- orthorhombic Ir2Sc7S2 (Imm2): r2SCAN mean Bader basin volume (Sc) 12.7 Å³, mean Bader basin volume (Ir) 36.0 Å³, mean Bader basin volume (S) 26.1 Å³
- Mg3AuIn (C2/m): r2SCAN mean Bader basin volume (Mg) 8.2 Å³, mean Bader basin volume (Au) 39.4 Å³, mean Bader basin volume (In) 43.7 Å³